| Crystal | Symmetry | System | Method | Remark | Result |
|---|---|---|---|---|---|
| amorphous In-Zn oxide (In:Zn = 2:1) | - | In atom (bonded to 6 O at 2.09 to 2.37 Å), defect-free, quenched sample 3 | HSE06 on r2SCAN geometries | such values missed their lab check, which had only other elements; a learned potential made the glass | quadrupole coupling C_Q of ¹¹⁵In -237 MHz |
| (Y, F) co-substituted perovskite SrZrO₃ (1 Y on Zr sites and 1 F on O sites per 8 formula units) | - | most stable configuration found, fully relaxed, P1 symmetry, pseudocubic a ≤ b ≤ c | DFT-PBEsol | the same calculation in r2SCAN+rVV10 missed its lab check; the cell is polar, so this may be a frozen ferroelectric's response | soft-mode frequency along a 113 cm-1; soft-mode frequency along b 148 cm-1; soft-mode frequency along c 143 cm-1; soft-mode share of the ionic permittivity along a 0.15; soft-mode share of the ionic permittivity along b 0.10; soft-mode share of the ionic permittivity along c 0.10 |
| Ti₂AlC | P6₃/mmc | phosphorus interstitial migration | r2SCAN+rVV10 on rescaled r2SCAN geometries | not checked against measurements | migration barrier for diffusion within the (001) plane (without zero-point energy) 0.44 eV; migration barrier for diffusion within the (001) plane (with zero-point energy from r2SCAN) 0.42 eV |
| HF/H₃O⁺-mediated cleavage of the W–N bond in aqueous solution (oxidised tungsten nitride surface modelled as a WO₂(OH)-NHWO₂OH cluster) | - | 1 M preassembled etchant plus 3 more explicit water molecules, initial binding of the incoming ligand at the metal, not the lowest channel identified | ωB97M-V/C-PCM//B3LYP-D4 | this method missed its lab check; the metal has fewer neighbors than in many solids, so may react far more easily than its film; the metal may hold too few waters; ωB97M-V's barriers on metals are below measured ones; forms with a further bridge, which can be much lower, were left out | Gibbs energy barrier at 25 °C (largest rise from the reactants or any minimum reached first) 23.3 kJ/mol |
| clean Pt(111) surface | - | F atom (bonded to Pt of the surface) of the adsorbed product of the step MoF6 → MoF5* + F*, surface concentration Γ = 0.94 nm⁻² | RPBE ΔSCF on r2SCAN+rVV10 geometries | its lab check passed, but had no case like this; the program warned about the relaxation's electronic state; the product may have lower forms | core-level F 1s binding energy (from the Fermi level, calibrated to one measured line) 681.39 eV |
| cluster of 5 Co atoms on α-cristobalite SiO₂(101) with 4.9 surface Cl per nm² | - | lowest-energy geometry found, no chemical reaction with the support | rev-vdW-DF2 | the same calculation in r2SCAN+rVV10 missed its lab check; an atom lies within the surface; may include a change of the surface itself; includes the cost of raising sunken adatoms to the surface; rests on an intact structure that is metastable against reacting with the surface; a cluster changed between flat and heaped in this method; the flat form may be barely stable, or a saddle; the heaped form may be barely stable, or a saddle | energy to detach one atom as an isolated adatom 2.31 eV |
| dissociation of adsorbed WOF₄ into adsorbed WOF₃ and F on I-covered, Si-terminated tetragonal WSi₂(112) (5.6 I nm⁻²) | - | slab area 1.24 × 10⁻¹⁴ cm² per cell | optB88-vdW//rev-vdW-DF2 | the same calculation in rev-vdW-DF2 missed its lab check on clean surfaces' barriers; the surface itself rearranges; the layer has a lower arrangement that the search missed; the layer rearranges into a higher form than its reference, and a lower one may exist; may include a further rebuilding of the surface | activation barrier from the adsorbed reactant 1.05 eV |
| Si0.5Ge0.5(100)-(2×1), with one H on each dimer atom | - | etch step (*Ge)(*Si)Ge(OH)2 + H2O(g) + H2O(g) → (*Ge)Ge(OH)3 + *SiH + H2O(g) (H2O breaking the Ge-Si back bond, with a second H2O as the proton's relay; once the site has reacted with 1 H2O), at the Ge that starts bonded to O at 1.79, O at 1.80, Si at 2.40 and Ge at 2.44 Å, whose 2.40 Å bond breaks, 1.22 nm² cell | transition-state theory on RPBE//r2SCAN+rVV10 | r2SCAN+rVV10 missed its lab check on barriers; a lower path may exist; one random arrangement of the alloy | log10 of the rate constant of crossing the barrier in s⁻¹ (from the adsorbed state, 25 °C) -27.3; log10 of the rate constant of crossing the barrier in s⁻¹ (from the adsorbed state, 250 °C) -10.8; log10 of the rate constant of crossing the barrier in s⁻¹ (from the adsorbed state, 600 °C) -1.9 |
| amorphous indium gallium zinc oxide with an atomic ratio of In:Ga:Zn = 1:2:1 | - | O atom (bonded to 1 In and 2 Ga; to 2 In and 2 Ga without the defect; 3.35 Å from the defect) at an O vacancy (charge +2; the missing O was bonded to 1 In and 2 Ga; nearest metals Ga at 2.1 Å, Ga at 2.3 Å, In at 3.2 Å, In at 3.4 Å and Ga at 3.5 Å) | HSE06 on r2SCAN geometries | such values missed their lab check; a learned potential made the glass; the structure isn't a minimum in HSE06; includes a lasting rearrangement of the glass | quadrupole coupling C_Q of ¹⁷O 5.06 MHz |
| amorphous In-Ga-O with In:Ga = 1:5 | - | Ga atom (bonded to 5 O at 1.88 to 2.02 Å) (the lower in coupling of 2 such), quenched sample no. 8, free of defects | HSE06 on r2SCAN geometries | such values missed their lab check; a learned potential made the glass; the sign means little, as η is near 1 | quadrupole coupling C_Q of ⁷¹Ga -7.2 MHz |
| periclase (magnesia) | - | interstitial oxygen (Oᵢ), charge 0, D3d symmetry, local vibrational mode: the only one, mainly a stretch of O-O | HSE06 at r2SCAN's lattice | its lab check passed, but had no case like this | harmonic wavenumber 1189 cm-1 |
| WCl₅ precursor or reactant on an unpassivated β-Si₃N₄(0001) surface | - | 0.67 intact molecules per nm² | HSE06-D3//r2SCAN+rVV10 | not checked against measurements; partly dissociated, with a bond stretched by over 18%; the surface is metastable, as it has a lower form | adsorption energy (negative if bound) -5.62 eV |
| clean monoclinic ZrO₂(1̄11) slab | - | F atom (in F3S; bonded to S) of reacted SF4 (split into F3S (on O and Zr) and F (on Zr)), surface concentration Γ = 0.75 nm⁻² | HSE06 ΔSCF on r2SCAN+rVV10 geometries | not checked against measurements; other products may be lower | core-level F 1s binding-energy shift (relative to F bonded to S in gaseous SF4, a mean over 4 such atoms) -1.17 eV |
| amorphous Ga2O3 | - | Ga atom (bonded to 4 O; to 5 O without the defect; 3.94 Å from the defect) at an O vacancy with one H 3.0 Å away (charge -1; as H on metal; the missing O was bonded to 3 Ga; the metals nearest to the vacant site are Ga at 1.0 Å, Ga at 1.8 Å, Ga at 2.5 Å, Ga at 3.0 Å and Ga at 3.2 Å) | DFT-r2SCAN | not checked against measurements; a learned potential made the glass; metals trap two of the electrons; includes a lasting rearrangement of the glass; without the cell's charged background, about 0.2 eV higher per unit of positive charge; with the core hole its sign may differ | initial-state Ga 1s binding-energy shift (relative to its element's mean in the defect-free film) -0.12 eV; initial-state Ga 1s binding-energy shift (relative to the same atom without the defect) 0.00 eV |
| amorphous In-Zn-O with In:Zn = 1:1 | - | O atom (bonded to 1 In and 3 Zn; 2.92 Å from the defect) at interstitial H (charge -1; as H on metal; nearest metals Zn at 1.7 Å, Zn at 1.8 Å, Zn at 2.8 Å, Zn at 3.1 Å and In at 3.5 Å) | HSE06 on r2SCAN geometries | such values missed their lab check; a learned potential made the glass; usually not the lowest form at this charge; the sign means little, as η is near 1 | quadrupole coupling C_Q of ¹⁷O -2.83 MHz |
| ZnTe (F-43m) with 6.25% of the Te atoms replaced by I (1.1×10²¹ cm⁻³) | - | ordered neutral dopants, r2SCAN+rVV10 lattice parameters of the pristine host, spin-orbit coupling neglected | DFT-r2SCAN | the same calculation in HSE06 missed its lab check; the sampled k-points may miss some valleys | rise of the absorption edge (undoped host with as many electrons in jellium) 0.759 eV; optical effective mass (undoped host with as many electrons in jellium) 0.282 m_e; unscreened plasma energy (undoped host with as many electrons in jellium) 2.33 eV |
| zinc-blende ZnS | F-43m | S on Zn's site, net spin 1 μB at charge +1 and 0 μB at charge 0 | DFT-HSE06 | the carrier changes its orbital on the way; such barriers missed their lab check, and real ones can be far lower | Marcus capture barrier (hole capture at charge 0) 0.01 eV |
| gas-phase dissociative ionization e⁻ + Cu(nacnac)(CNMe) → Cu(nacnac)⁺ + CNMe + 2 e⁻ | - | CNMe: methyl isocyanide, nacnac: N,N'-dimethyl-2,4-pentanediiminato | ωB97M-V//ωB97X-D3(BJ) | not checked against measurements | thermochemical threshold energy at 0 K 8.01 eV |
| all-amorphous Al₂O₃-on-In₃GaZn₂O₈ stack | - | O atom (bonded to 3 Al at 1.74 to 1.84 Å; 2.9 Å from the defect's centre; 1.6 Å into the amorphous Al2O3 from the interface) at an O vacancy with added 2 F (charge 0; 0.7 Å into the amorphous In3GaZn2O8 from the interface) in a stack | PBEsol ΔSCF on HSE06 geometries | atoms' shifts narrowly missed their lab check; one small model of the interface | core-level O 1s binding-energy shift (relative to the mean line inside the amorphous Al2O3 without the defect) 0.07 eV; initial-state part of the O 1s shift (relative to the mean line inside the amorphous Al2O3 without the defect) -0.07 eV; final-state (screening) part of the O 1s shift (relative to the mean line inside the amorphous Al2O3 without the defect) 0.14 eV |
| anatase TiO₂ supercell of 16 formula units with 1 Zn and 2 Ta substituting for Ti | - | most stable of the configurations tested, unstressed P4̄m2 structure, axes as in ideal anatase with a ≤ b | DFT-PBEsol | the same calculation in r2SCAN+rVV10 missed its lab check | soft-mode frequency along a 93 cm-1; soft-mode frequency along b 93 cm-1; soft-mode frequency along c 315 cm-1; soft-mode share of the ionic permittivity along a 0.12; soft-mode share of the ionic permittivity along b 0.12; soft-mode share of the ionic permittivity along c 0.37 |
| reaction SiH₃Cl* → SiH₃* + Cl* on Ru/Si-terminated CsCl-type RuSi(110) precovered with 12.3 F per nm² | - | slab area 0.97 × 10⁻¹⁴ cm² per cell | harmonic transition-state theory on rev-vdW-DF2 | this method missed its lab check on clean surfaces' barriers; the surface itself rearranges; the layer rearranges into a lower form than its reference; the layer has a lower arrangement that the search missed; the barrier may be far too high, as the path may not begin at the reactant's lowest pose; counts from the reactant's rearranged layer; the top may be too high, as its layer is in a higher form than the reactant's; may include a further rebuilding of the surface; only an estimate, as no saddle converged | log10 of the backward rate constant in s⁻¹ (300 °C, per site at unit coverages) 3.1 |
| diamond cubic Si | Fd-3m | Ge on Si's site next to Te on Si's site, charge +1, spin 1/2, about C3v symmetry, nucleus: Si with 3 Si at 2.33 to 2.34 Å and 1 Te at 2.64 Å, 4.39 Å from the atom with the most spin, mean of 3 alike | r2SCAN on HSE06 geometries | probably depends on the cell's size; sensitive to the k-mesh; the isotropic part lacks core polarization | isotropic ²⁹Si hyperfine coupling a -15.7 MHz; axial ²⁹Si hyperfine coupling b (A∥ = a + 2b) -9.45 MHz |
| Zr segregated to the coincidence interface between Ru(0001) and Ta-terminated TaN(0001) in the WC structure | - | area per solute 1.01 nm², supercell with 16:13 surface cells, rotation angle 13.9°, in-plane strains in TaN of 2.2% and 2.2% | RPBE | not checked against measurements; an idealized interface, with no sites tried inside the TaN | segregation energy from a substitutional site in bulk Ru (negative if bound) (most stable site) -0.34 eV |
| aqueous-phase scission of the silicon–oxygen bond in SiF₃-OSiH₃ (a molecular model for SiO₂) by H₃PO₄ | - | with 4 extra explicit water molecules and 1 M etchant, via an associative route | ωB97M-V/C-PCM//B3LYP-D4 | this method missed its lab check | Gibbs energy of the fourth transition state relative to the separated reactants (H transfer, 25 °C) 34.3 kJ/mol; Gibbs energy of the fourth intermediate relative to the separated reactants (adduct, 25 °C) 23.2 kJ/mol; Gibbs energy of the fifth transition state relative to the separated reactants (Si-O breaks, 25 °C) 48.9 kJ/mol; Gibbs energy of the product complex relative to the separated reactants (25 °C) 40.4 kJ/mol |
| CH3CH2O adsorbed on Mo(110) precovered with 1.8 CH2CHCHCH2 per nm² | - | 1.12 nm² cell | r2SCAN+rVV10//rev-vdW-DF2 | the same calculation in rev-vdW-DF2 missed its lab check on clean surfaces; the layer has a lower arrangement that the search missed | formation energy (against CH4(g), H2O(g) and H2(g)) -0.03 eV; change in adsorption energy from the clean surface (positive if weaker) 0.11 eV |
| exchange reaction Co(CH₂CHCH₂)(CO)₃(g) + SiH₂I₂(g) → CoI(CO)₃(g) + SiH₂ICH₂CHCH₂(g) | - | - | ωB97X-D3(BJ) | - | reaction entropy at 298 K and 1 bar 56.4 J/(mol K); zero-point contribution to the reaction enthalpy -9.4 kJ/mol |
| aqueous InF2(H2O)-OIn(OH)2(H2O) | - | before any attack on the bond shown by the dash | ωB97M-V/SMD//B3LYP-D4 | - | In-O Wiberg bond order (bond to the leaving group) 0.42; intrinsic atomic orbital charge on the central In 1.76 e; intrinsic atomic orbital charge on the leaving O -0.90 e; HOMO energy -10.895 eV; LUMO energy (may be a diffuse state) -0.275 eV |
| the reaction Ru(CH2CHCH2)2(cod)* → Ru(CH2CHCH2)(CH2CCH2)(cod)* + H* on Ru(0001) precovered with 1.9 CH2CHCH2 per nm² | - | 1.59 nm² cell, cod: 1,5-cyclooctadiene | RPBE//rev-vdW-DF2 | the reactant is unbound in this method, so this means little | activation barrier from the adsorbed reactant 0.79 eV |
| cubic yttrium(III) oxide | - | interstitial hydrogen (Hᵢ), N↑ − N↓ equivalent to 1 μB at q = 0 and 0 μB at q = -1, higher-lying local minimum at q = 0 | DD-r2SCAN | one charge is never the lowest (negative U); the host also self-traps holes; such barriers missed their lab check, and real ones can be far lower | Marcus capture barrier (hole capture at charge -1) 0.16 eV |
| IrO2 | P42/mnm | Re on Ir's site | RPBE on r2SCAN geometries | not checked against measurements | solution energy (against bulk Re and bulk Ir) -1.75 eV |
| a-SiCN:H with 21 at.% H (modeled as Si₄₆N₃₂C₂₆H₂₈) | - | reaction Si-H + HCl → Si-Cl + H2 of one molecule with one Si-H bond, for a single site chosen for its low-energy transition state, bond length 1.49 Å, the Si under attack bound to 1 H and 3 C and the departing H to 1 Si | r2SCAN+rVV10 | the glass is a bond-switching model; this glass's gap and easiest reactions may be those of defects | zero-point correction to the energy of the molecule beside the bond before it reacts (relative to the free gas and the empty glass) 0.04 eV; zero-point correction to the transition-state energy (relative to the free gas and the empty glass) 0.01 eV; zero-point correction to the reaction energy (from the free gas and the empty glass, with the by-product removed to the gas) -0.10 eV |
| dissociation of adsorbed Rh(hfac)(CO)₂ into adsorbed Rh(hfac)(CO) and adsorbed CO on Rh(111) carrying 23.5 preadsorbed B atoms per nm² | - | 1.57 nm² cell, hfac: hexafluoroacetylacetonate | r2SCAN+rVV10//rev-vdW-DF2 | the same calculation in rev-vdW-DF2 missed its lab check on clean surfaces' barriers; the surface itself rearranges; the layer has a lower arrangement that the search missed; the barrier may be too high, as the path starts above the reactants' lowest state; the search may have missed a lower arrangement of the layer; the slab's lower magnetic state isn't used | activation barrier from the adsorbed reactant 0.57 eV |